First-principles data

When ordered Sn0.5Si0.5O2 (space group I4_1/amd, tetragonal) is calculated with HSE, the calculated Eg^dir is 4.25 eV and the calculated energy gap including spin-orbit interaction is 4.26 eV.